r²SCAN run on Ti7NbN8 [Fm-3m], neutral Ti vacancy, site 24d at 0 0.25 0.25, Ti-rich finished: formation energy before geometry optimization = 3.55 eV, net magnetic moment change Δμ = 0.0 μB
HSE run on bixbyite scandium sesquioxide, H-vacancy pair (Hᵢ–V_O) (remark: the atom fills the vacancy) finished: metastable (2+/1+) level relative to the valence band maximum = 1.11 eV, metastable (2+/1+) level's depth below the conduction band minimum = 4.58 eV
r2SCAN with HSE06 band edges run on tetragonal Ba₄Hf₃O₁₀ (barium hafnium oxide) [I4/mmm, No. 139], O vacancy (V_O), 4e Wyckoff site, (x, y, z) = (0, 0, 0.07) (remark: further charges may be stable) finished: (2+/1+) level relative to the valence band maximum = 3.33 eV, (2+/1+) level's depth below the conduction band minimum = 1.85 eV, (1+/0) level relative to the valence band maximum = 4.31 eV, (1+/0) level's depth below the conduction band minimum = 0.88 eV
r²SCAN run on orthorhombic Gd₂HfO₅ (gadolinium hafnium oxide) [Cmcm, No. 63], (001) surface plane, terminated by Gd over O, from the bulk band edges finished: electron affinity (EA) = -0.19 eV